| Formula | Theory | Remark | Result |
|---|---|---|---|
| tetragonal zinc orthotitanate | r²SCAN | signs depend on the cell's orientation | e14 coefficient -0.03 C/m2 |
| blue gold (AuIn2) | PBEsol with spin–orbit coupling | - | phonon energy at which the cumulative resistivity at 77 K reaches 50% of its total 7.7 meV |